Within DD-PBE0 on HSE06 geometries, a lithium–vacancy defect pair (Li$_{Al}$–V$_{N}$) in AlN (charge -2, spin 1/2, about Cs symmetry, nucleus: Al with 4 N at 1.86 to 1.91 Å, 5.86 Å from the atom with the most spin, mean of 2 alike) is found to have a ²⁷Al C$_{Q}$ of -3.36 MHz and a spin-up minus spin-down electron count in the atom's Voronoi cell of 0.009 electrons.
A zinc–hydrogen defect pair (Zn$_{Al}$–H$_{i}$) in sapphire (Al$_{2}$O$_{3}$) (charge +1, spin 1/2, about C1 symmetry, nucleus: Al with 6 O at 1.82 to 1.98 Å, 1.89 Å from the atom with the most spin) was studied in DD-PBE0 on HSE06 geometries, where its ²⁷Al C$_{Q}$ equals -2.66 MHz and its spin-up minus spin-down electron count in the atom's Voronoi cell equals -0.009 electrons.